DFT results

Cs3FeS3 in Cmce by r²SCAN → mean spins with what they induce (Fe) 4.71 μB
cubic Co1 Cu1 Ge1 Rh1 in F-43m, cubic by r²SCAN → mean spins with what they induce (Co) 1.2 μB